Calculations on Zr6CCl12 (R-3) with r²SCAN yield a density of 3.69 g/cm³, an energy above competing phases of 45 meV/atom and a cohesive energy of 4.97 eV/atom.
Calculations on cubic indium monophosphide (F-43m) with DD-RSH-CAM with spin-orbit coupling yield a computed band gap of 1.42 eV. Experimentally, it has a band gap of 1.35 eV (300 K).